We ran PBE on Ni2 Sc2 Sn1 Te1 (R3m) and found that its average volume per atom is 19 Å^3/atom.
When O5 Pa1 Ta1 (C2/c) is calculated with r²SCAN, the D_calc is 8.22 g/cc, the formation energy with respect to competing phases is -10 meV per atom and the cohesive energy of the solid is 7.53 eV atom⁻¹.
We ran r2SCAN+rVV10 on Cl10 Cs6 Cu3 (P1) (remark: the magnetic order is undecided) and found that its largest local moment is 0.33 Bohr magnetons, its saturation magnetisation μ_0M_s is 0.02 T, its magnitude of the spin polarization at the Fermi level is 100 % and its lowest energy among non-FM spin configurations, referenced to FM is 0.0 meV per magnetic atom.
We ran r²SCAN on Al2 Be1 Ru1 (Fm-3m) and found that its D_calc is 5.39 g/cc, its cohesive energy of the solid is 4.62 eV atom⁻¹ and its density of states at the Fermi level is 0.48 per eV per atom.